DFT results

Crystal & Case & Functional & Remark & E$_{th}$ (thermochemical, 0 K) [eV] \\
\hline
dissociative electron ionisation of an isolated PH$_2$(SiH$_3$) molecule into PH$_2$⁺, neutral SiH$_3$ and 2 outgoing electrons & - & ωB97M-V//ωB97X-D3(BJ) & not checked against measurements & 12.74 \\
reaction SiH$_2$I(g) + e⁻ → SiHI⁺(g) + H⁻(g) + e⁻ & - & B2GP-PLYP-D3(BJ)//ωB97X-D3(BJ) & not checked against measurements & 10.63 \\
gas-phase ion-pair formation e⁻ + Mo(MeCp)(CO)2 → Mo(CO)2⁺ + MeCp⁻ + e⁻ & - & ωB97M-V//ωB97X-D3(BJ) & not checked against measurements; far from the other functionals & 9.47 \\
gas-phase dissociative ionization e⁻ + Zn(allyl)2 → Zn(allyl)⁺ + allyl + 2 e⁻ & - & PBE0-D3(BJ)//ωB97X-D3(BJ) & not checked against measurements & 9.15 \\
gas-phase dissociative ionization e⁻ + SiH2(SMe2) → SiH2 + Me2S⁺ + 2 e⁻ & - & B2GP-PLYP-D3(BJ)//ωB97X-D3(BJ) & not checked against measurements & 9.67 \\
Cl atom elimination from MoCl$_5$(OH) upon gas-phase electron capture to leave the MoCl$_4$(OH)⁻ anion & - & r2SCAN-D4//ωB97X-D3(BJ) & not checked against measurements & -2.05 \\
the gas-phase ion-pair formation e⁻ + RuOCl2 → RuCl2⁺ + O⁻ + e⁻ & - & PBE0-D3(BJ)//ωB97X-D3(BJ) & not checked against measurements; a ground state's spin is unsure & 12.33 \\
the gas-phase dissociative electron attachment e⁻ + IrBr4 → IrBr3 + Br⁻ & - & ωB97M-V//ωB97X-D3(BJ) & not checked against measurements; a ground state's spin is unsure & -1.56 \\
reaction GeCl$_2$Br$_2$(g) + e⁻ → GeCl$_2$Br⁺(g) + Br⁻(g) + e⁻ & - & PBE0-D3(BJ)//ωB97X-D3(BJ) & not checked against measurements & 8.23 \\
gas-phase ion-pair formation e⁻ + AlCl2(dmae) → AlCl2⁻ + dmae⁺ (rearranged) + e⁻ & dmae: 2-dimethylaminoethoxo & PBE0-D3(BJ)//ωB97X-D3(BJ) & not checked against measurements & 8.62 \\
H atom elimination from As(O)H upon gas-phase electron capture to leave the AsO⁻ anion & - & r2SCAN-D4//ωB97X-D3(BJ) & not checked against measurements & 0.96 \\
Ga(OH)$_2$ + Cl⁻ channel of DEA to gaseous GaCl(OH)$_2$ & - & r2SCAN-D4//ωB97X-D3(BJ) & not checked against measurements & 0.63 \\
gas-phase ion-pair formation e⁻ + BCl2(dmae) → BCl(dmae)⁺ + Cl⁻ + e⁻ & dmae: 2-dimethylaminoethoxo & B2GP-PLYP-D3(BJ)//ωB97X-D3(BJ) & not checked against measurements & 5.80 \\
the gas-phase dissociative electron attachment e⁻ + Hf(EtCp)(NMe2)2 → Hf(NMe2)2⁻ + EtCp & - & B2GP-PLYP-D3(BJ)//ωB97X-D3(BJ) & not checked against measurements & 4.39 \\
gas-phase dissociative electron attachment e⁻ + InMe2(CH2SiMe3) → InMe2 + CH2SiMe3⁻ & - & ωB97M-V//ωB97X-D3(BJ) & not checked against measurements & 1.94 \\
gas-phase electron-impact dissociative ionization GaH$_3$(C$_2$H$_4$) + e⁻ → GaH$_3$⁺ (weakly bound complex) + C$_2$H$_4$ + 2e⁻ & - & CCSD(T)//ωB97X-D3(BJ) & not checked against measurements & 10.61 \\